DFT results

## SrPt2GaAl (space group I-4m2), substitutional Cu impurity at the Pt site, 1 out of 10
HSE06 results
near-Fermi-level density of states (DOS, window half-width ≈ 0.4 eV): 0.387 states/eV per atom

## TiRu2Pt2Al3 (space group P4mm)
PBEsol results
K0: 215 GPa

## TiNiSb (space group F-43m)
LDA results
near-Fermi-level density of states (DOS, window half-width ≈ 0.4 eV): 1.322 states/eV per atom

## NaCl-type mercury sulfide
mTASK results
theoretical band gap Eg: 0.0 eV
lab value: HgS (α (cinnabar, hexagonal), P3121): band gap = 2.0 eV

## Ti3Nb2C4 (space group C2/m), substitutional Si impurity at the C site (next to 1 Nb and 5 Ti), 1 out of 12
PBEsol results
substitution energy E_sub: 3.0 eV

## HfRuPtSi2 (space group I-4m2), neutral Pt on the Ru site, supercell of 45 atoms
r²SCAN results
near-Fermi-level density of states (DOS, window half-width ≈ 0.4 eV): 0.343 states/eV per atom

## FrTl2Cl3 (100) surface (space group I4/mmm), 9.4 Å slab
rev-vdW-DF2 results
theoretical min. direct gap: 3.366 eV

## CdI2-type vanadium(II) bromide, nanosheet, layer number N = 1
HISS results
remark: not the ground state
VBM depth below vacuum: 7.3 eV